Calculated properties

crystal	space group	system	method	remark	result
R-Nb2O5	-	-	r²SCAN	-	frequency of the strongest IR mode 706 1/cm; integrated intensity of the strongest infrared absorption band 3949 km/mol; total IR intensity 13858 km/mol; frequency of the highest polar LO mode 988 1/cm
calcium ferrite-type MgAl2O4	-	-	r²SCAN	-	thermal pressure coefficient along the a axis at 300 K 4.5 MPa/K; thermal pressure slope ∂Pth/∂T along b at 300 K 5.9 MPa/K; ∂Pc/∂T at constant strain at 300 K 6.4 MPa/K
TaFeP	Pnma	-	PBEsol + spin-orbit coupling	-	unscreened plasma energy ħω_pl 1.7 eV; ⟨v_F²⟩^(1/2) 0.24 ×10⁶ m/s; density of states at the Fermi level for both spins 0.25 per eV per atom; dimensionless electron–phonon coupling (EPC) strength λ 0.14; electron–phonon transport coupling constant λtr 0.15; λtr-weighted median phonon energy 27 meV
Cu2MoTe4	I-42m	holes	r²SCAN + spin-orbit coupling	The undoped crystal's own electrons and holes change the coefficient by 10 μV/K or more up to 10¹⁹ per cm³ at 600 K and up to 10²⁰ at 900 K, and the second set's often at heavier doping and lower temperature too. Those values hang on the gap, and on giving electrons and holes the same relaxation time. r2SCAN usually makes a gap too narrow. HSE06 gives these bands a gap of 0.71 eV	maximum power factor divided by relaxation time at 300 K 6.6 ×10¹⁰ W/(m K² s); maximum power factor divided by relaxation time at 600 K 20 ×10¹⁰ W/(m K² s); maximum power factor divided by relaxation time at 900 K 36 ×10¹⁰ W/(m K² s)
GeP2Se6	R3	at 600 K	r²SCAN+rVV10	-	50% thermal conductivity accumulation frequency 33 1/cm; 90% thermal conductivity accumulation frequency 63 1/cm
MgInAlS4	I-4	-	r²SCAN	-	per-axis rms displacement of Mg atoms from equilibrium at 0 K 0.061 angstrom; per-axis rms displacement of In atoms from equilibrium at 0 K 0.042 angstrom; per-axis rms displacement of Al atoms from equilibrium at 0 K 0.053 angstrom; per-axis rms displacement of S atoms from equilibrium at 0 K 0.055 angstrom
LaTiSiO5	C2/c	-	HSE06	-	high-frequency relative permittivity 3.70; index of refraction 1.92; optical anisotropy Δn 0.077; below-gap reflectance 0.100; electronic contribution to the polarizability 11.3 Å³ per formula unit
(H3O)Al(H5O2)F5·2H2O	Pc	-	r²SCAN+rVV10	-	ΔHf -1.70 eV/atom
BaSr2RhO5	Immm	-	r²SCAN	-	per-axis rms displacement of Ba atoms from equilibrium at 0 K 0.039 angstrom; per-axis rms displacement of Sr atoms from equilibrium at 0 K 0.037 angstrom; per-axis rms displacement of Rh atoms from equilibrium at 0 K 0.030 angstrom; per-axis rms displacement of O atoms from equilibrium at 0 K 0.060 angstrom
Li5SbO5	C2/m	mobile holes (h⁺)	r²SCAN + spin-orbit coupling	-	S (900 K, doping 1e+18 cm⁻³) 866 μV/K; S (900 K, doping 1e+19 cm⁻³) 668 μV/K; S (900 K, doping 1e+20 cm⁻³) 470 μV/K; S (900 K, doping 1e+21 cm⁻³) 273 μV/K
CaIn2Se4	Cccm	-	r²SCAN+rVV10	-	ΔHf -1.12 eV/atom
Re2SbO6	C2/c	conduction-band electrons	r²SCAN + spin-orbit coupling	The undoped crystal's own electrons and holes change the coefficient by 10 μV/K or more up to 10²¹ per cm³ at 300 K, up to 10²¹ at 600 K and up to 10²¹ at 900 K, and the second set's often at heavier doping and lower temperature too. Those values hang on the overlap, and on giving electrons and holes the same relaxation time. r2SCAN can close a real gap. HSE06 gives these bands no gap	S (900 K, doping 1e+18 cm⁻³) -14 μV/K; S (900 K, doping 1e+19 cm⁻³) -14 μV/K; S (900 K, doping 1e+20 cm⁻³) -13 μV/K; S (900 K, doping 1e+21 cm⁻³) -3 μV/K